Computed values

one carbon atom introduced into the amorphous W2N structure, mean over cells
functional: r²SCAN on a learned potential's geometries
remark: a learned potential made the glass; too high, as those sites weren't relaxed in DFT
median energy of its other sites above the most stable: 3.29 eV

an extra Cl atom in amorphous WSi2, mean over cells
functional: r²SCAN on a learned potential's geometries
remark: a learned potential made the glass; too high, as those sites weren't relaxed in DFT
median energy of its other sites above the most stable: 3.00 eV

one oxygen atom introduced into the amorphous Ta36Si14N50 structure, mean over cells
functional: r²SCAN on a learned potential's geometries
remark: a learned potential made the glass; too high, as those sites weren't relaxed in DFT
median energy of its other sites above the most stable: 2.94 eV

one oxygen atom introduced into the amorphous WN structure, mean over cells
functional: r²SCAN on a learned potential's geometries
remark: a learned potential made the glass; too high, as those sites weren't relaxed in DFT
median energy of its other sites above the most stable: 2.76 eV